First-principles data

A neutral missing Sn atom (v_Sn) in Mo1 Nb5 Sn2 (P4̄m2, tetragonal) (32-atom host supercell) was studied in PBEsol, where its density of electronic states g(E) within roughly 0.4 eV on either side of the Fermi level equals 1.061 states/eV per atom.
Within HSE12s, Al8 Fe1 Mn7 (I4/mmm, tetragonal) (closely spaced dopants) is found to have a density of electronic states g(E) within roughly 0.4 eV on either side of the Fermi level of 0.282 states/eV per atom, a near-EF spin polarization of -43.04 %, a net μ_spin per cell of 53.65 Bohr magnetons and a largest on-site spin moment of 3.877 Bohr magnetons.
A W substitutional on Ta (W_Ta) (site 3 of 3) in C7 Ta5 V2 (R3̄m, rhombohedral) (20% W substitution) was studied in r²SCAN+SOC, where its density of electronic states g(E) within roughly 0.4 eV on either side of the Fermi level equals 0.414 states/eV per atom.
Ir1 Rh3 Ru2 Zr2 (Fmmm, orthorhombic) was studied in PBEsol, where its density of electronic states g(E) within roughly 0.4 eV on either side of the Fermi level equals 0.984 states/eV per atom and its energy of mixing ΔE_mix (reference states: ZrRuIr₂ and ZrRuRh₂, both in space group P4/mmm) equals -0.821 meV atom⁻¹.
Within r²SCAN+SOC, a Mo substitutional on Ti (Mo_Ti) (site 1 of 7) in Nb3 Ti13 (Amm2, orthorhombic) (1 out of 26) is found to have a density of electronic states g(E) within roughly 0.4 eV on either side of the Fermi level of 1.377 states/eV per atom.
Within BEEF-vdW, Zr2Co12P7 (P-6) is found to have a density of electronic states g(E) within roughly 0.4 eV on either side of the Fermi level of 0.716 states/eV per atom and a largest on-site spin moment of 0.733 Bohr magnetons.
Au1 Ga7 La2 (P4̄m2, tetragonal) was studied in AM05, where its density of electronic states g(E) within roughly 0.4 eV on either side of the Fermi level equals 0.312 states/eV per atom.
La1 Ni4 Ti7 (Cm, monoclinic) (closely spaced dopants) was studied in PBEsol (remark: doubtful: it relaxed to a cell whose proportions differ from the given one's by over 8%), where its density of electronic states g(E) within roughly 0.4 eV on either side of the Fermi level equals 1.291 states/eV per atom and its pairwise interaction energy ΔE_int (positive = repulsive) equals -0.469 eV.